| compound | symmetry | system | theory | remark | result | observed |
|---|---|---|---|---|---|---|
| Al₄RhNi | P4/mmm, No. 123 | - | mBEEF | - | near-Fermi-level density of states (DOS, window half-width ≈ 0.4 eV) 0.437 states/eV per atom; alloy formation enthalpy from the Fm-3m parent compounds RhAl₂ and NiAl₂ 5.372 meV/atom | - |
| Mg₉Ca₂Ba | C2/m, No. 12 | - | optPBE-vdW | - | near-Fermi-level density of states (DOS, window half-width ≈ 0.4 eV) 0.653 states/eV per atom | - |
| CuPt₆Co₄Fe | Pmm2, No. 25 | - | HISS | doubtful: the cell isn't fully relaxed | calculated E_g 0.00 eV | - |
| CuGaCl2I2 | P1 | neutral I vacancy (site 2 of 2), 36-atom cell | r2SCAN+rVV10 | - | total magnetic moment per cell 1 Bohr magnetons; maximum site-projected spin moment 0.240 Bohr magnetons | - |
| Ni₂Co | I4₁/amd, No. 141 | (001) surface, 15.5-Å-thick slab | PET-OMat-S (machine-learned potential) | - | surface energy 2.62 J m⁻² | - |
| Sn₂AuCu₄Ag | Amm2, No. 38 | neutral tin antisite on the copper site (site 1 of 2), 32-atom cell, μ_i = μ_i(pure element) | DFT (PBEsol) | - | defect formation energy 1.23 eV | - |
| Al₅ScN₆ | P31m, No. 157 | (10-10) surface, 9.6-Å-thick slab | GW (G0W0@r2SCAN) | - | calculated E_g 4.94 eV | - |
| PtCo₄Ir₂ | Imm2, No. 44 | (100) surface, 3.9-Å-thick slab | DFT (PBEsol) | - | vacuum work function 4.79 eV | - |
| cubic perovskite MnTlCl₃ | Pm-3m, No. 221 | - | r2SCAN+rVV10 | - | maximum site-projected spin moment 4.485 Bohr magnetons | MnTlCl3 (phase not stated): ordered moment 4.7 μB (for Mn, 4.2 K, neutron diffraction) |
| MgHg2STe2 | Cm | P substituting for Te (next to 3 Hg and 1 Mg), 1 in 12 | SG4 | doubtful: it includes the strain energy of another functional's geometry | ΔE_sub 1.23 eV | - |
| Mg₆S₅Se | C2/m, No. 12 | (010) surface, 16.6-Å-thick slab | hybrid DFT (HSE06) | - | avg. NN distance r_NN 2.527 Å; film thickness t from the outermost nuclear positions 14.96 Å; minimum interatomic distance 2.445 Å | - |
| BiCu₂Pd₉ | P4/mmm, No. 123 | gold on the palladium site (site 2 of 4), 1-in-18 replacement | hybrid DFT (HSE06) | - | ΔE_sub -0.12 eV | - |
| Sc₄C₃ | I-43d, No. 220 | iron on the scandium site, 1-in-16 replacement | DFT (r2SCAN) | - | ΔE_sub 2.54 eV | - |
| GaAl₃Li₂Sc₄ | Amm2, No. 38 | - | WC | doubtful: it includes the strain energy of another functional's geometry | ΔH_f -0.29 eV/atom | - |
| LaAuCuGa2 | P4/nmm | (110) surface, 4.3 Å film | SOGGA | - | near-Fermi-level density of states (DOS, window half-width ≈ 0.2 eV) 0.797 states/eV per atom | - |
| Ga₂InAg | P4/mmm, No. 123 | lithium on the silver site, 1-in-8 replacement | HSE12s | - | near-Fermi-level density of states (DOS, window half-width ≈ 0.4 eV) 0.336 states/eV per atom | - |
| Au₄Si | I-42m, No. 121 | - | hybrid DFT (HSE06) | - | calculated E_g 0.00 eV | - |
| Na2ZrCl6 | R-3 | sheet, 3 layers | DFT (LDA) | doubtful | average electron effective mass 2.11 mₑ | - |
| Zr₂HfS₂Se₄ | Cm, No. 8 | - | MACE-MPA-0 (machine-learned potential) | doubtful: it includes the strain energy of another functional's geometry | ΔH_f -1.41 eV/atom | - |
| Sc5PS4 | Immm | (001) surface, 9.1 Å film | optB88-vdW | doubtful: it includes the strain energy of another functional's geometry | surface energy 1.37 J m⁻² | - |
| NaAg2Cl3 | I4/mmm | (001) surface, 16.4 Å film | hybrid DFT (HSE06) | - | IP 6.56 eV | - |
| RbMgCrF6 | P312 | (11-20) surface, 10.5 Å film | r2SCAN+rVV10 | - | IP 6.55 eV | - |
| Cu₂GeSe₃ | Cm, No. 8 | phosphorus on the germanium site, 1-in-5 replacement | DFT (r2SCAN) | - | near-Fermi-level density of states (DOS, window half-width ≈ 0.4 eV) 0.238 states/eV per atom | - |
| Sn₂Ga₃PtCa₃ | P-62m, No. 189 | (10-10) surface, 12.5-Å-thick slab | DFT (r2SCAN) | - | surface energy 0.79 J m⁻² | - |
| VHf₂C₃ | I4/mmm, No. 139 | (110) surface, 4.5-Å-thick slab | DFT (r2SCAN) | - | surface energy 1.64 J m⁻² | - |
| BaInGe | P3m1 | - | DFT (r2SCAN) | - | near-Fermi-level density of states (DOS, window half-width ≈ 0.4 eV) 0.420 states/eV per atom | - |
| epsilon-InSe | - | palladium on the selenium site (site 1 of 2), 1-in-16 replacement | PET-OMat-S (machine-learned potential) | doubtful: it includes the strain energy of another functional's geometry | ΔE_sub 1.65 eV | - |
| Cd₃PbS₄ | Cm, No. 8 | (010) surface, 6.3-Å-thick slab | DFT (LDA) | doubtful: it includes the strain energy of another functional's geometry | surface energy 0.42 J m⁻² | - |
| AlTi₄ | Imma, No. 74 | (100) surface, 8.8-Å-thick slab | hybrid DFT (HSE06) | - | vacuum work function 4.33 eV | - |
| BiYIr₄O₁₂ | C2/m, No. 12 | - | DFT (PBEsol) | - | net magnetization 0.20 μB per atom | - |
| BaCa4Te5 | C2/m | neutral Te vacancy (next to 6 Ca), 30-atom cell | DFT (r2SCAN) | doubtful: the moment doesn't fit the electron count, so bands are partly filled on this k-mesh | total magnetic moment per cell 0.963 Bohr magnetons; maximum site-projected spin moment 0.016 Bohr magnetons | - |
| BiIn₂NiPd | P3m1, No. 156 | (11-20) surface, 8.9-Å-thick slab | DFT (PBEsol) | - | surface energy 0.79 J m⁻² | - |